clean tungsten (110) versus OH-terminated amorphous SiO$_2$ (4.1 OH/nm²), initial uptake of HfI4 after the inhibitor butanal (100 Pa; a full layer wherever it stays), P$_{prec}$ = 10 Pa
functional: transition-state theory on r2SCAN+rVV10 (no better than guessing on published processes)
remark: this method missed its lab check on sticking probabilities; first steps on ideal surfaces, not a film's selectivity; one patch of a glass that a learned potential made; the limits are for a further step that takes 1 s or no time; the reference surface relaxed to a lower form; the slab has a lower form; this approach missed its lab check on selectivity; uptake on W(110) is rough
lower bound on log10(r$_{uptake}$ on W(110) / r$_{uptake}$ on SiO$_2$) at 150 °C: -21.4
lower bound on log10(r$_{uptake}$ on W(110) / r$_{uptake}$ on SiO$_2$) at 250 °C: -19.5
lower bound on log10(r$_{uptake}$ on W(110) / r$_{uptake}$ on SiO$_2$) at 350 °C: -19.2
upper estimate of log10 of the uptake rate on W(110) relative to SiO$_2$ at 150 °C: -6.1
upper estimate of log10 of the uptake rate on W(110) relative to SiO$_2$ at 250 °C: -6.1
upper estimate of log10 of the uptake rate on W(110) relative to SiO$_2$ at 350 °C: -6.0